DFT results

Rb5Au3O2 (space group Pbam), (100) surface, 11.0 Å film
functional: HISS
theoretical direct gap Eg,dir: 2.148 eV

RbSr2BiO5(100) slab (space group Immm, no. 71), d_slab = 4.2 Å
functional: HSE06 hybrid DFT
theoretical direct gap Eg,dir: 3.021 eV

BaSn2Te3(010) slab (space group P-1, no. 2), d_slab = 20.9 Å
functional: HSE12s
theoretical direct gap Eg,dir: 0.839 eV

Na4InBr5, (100) film, about 14 Å thick ({310} on the underlying cubic axes), with Ag for the outermost Na
functional: r2SCAN meta-GGA
theoretical direct gap Eg,dir: 2.512 eV

BaO3(010) slab (space group Aea2, no. 41), d_slab = 14.3 Å
functional: HSEsol+SOC
theoretical direct gap Eg,dir: 4.208 eV

BeZnSn2As4(100) slab (space group I-4, no. 82), d_slab = 8.6 Å
functional: HSE06 hybrid DFT
theoretical direct gap Eg,dir: 1.291 eV

FrCdP(101) slab (space group P4/nmm, no. 129), d_slab = 8.0 Å
functional: HSE06 hybrid DFT
theoretical direct gap Eg,dir: 0.694 eV

Ag2SnSe3(010) slab (space group Cmc2_1, no. 36), d_slab = 7.3 Å
functional: HSE06 hybrid DFT
theoretical direct gap Eg,dir: 1.631 eV